Simulation summary

[r2SCAN ΔSCF] wurtzite GaN in P63mc, Al on Ga's site next to Sc on Ga's site, charge 0, atom: Sc with 4 N at 2.06 to 2.07 Å, part of the defect (remark: such values missed their lab check, which had only other elements): Sc 2p core-level binding energy shift relative to substitutional Sc on the Ga site in charge state 0 = 0.03 eV, initial-state Sc 2p binding-energy shift with respect to the Sc_Ga defect with charge 0 = 0.03 eV, Sc 2p XPS shift due to final-state effects (referenced to scandium substituting for gallium in the 0 charge state) = 0.00 eV
[r2SCAN ΔSCF] cubic Sc2O3, Va_O–H_i, charge +1, atom: Sc with 5 O at 2.04 to 2.14 Å and 1 H at 2.17 Å, 2.2 Å from the defect (remark: such values missed their lab check, which had only other elements; the H fills the vacancy): Sc 2p core-level shift relative to the same site in the perfect crystal = 0.26 eV, Sc 2p binding energy minus its site-averaged value in the defect-free lattice = 0.24 eV, initial-state Sc 2p binding-energy shift with respect to the corresponding site in the pristine crystal = 0.35 eV, final-state term of the Sc 2p CLS (referenced to the equivalent site in the defect-free bulk) = -0.09 eV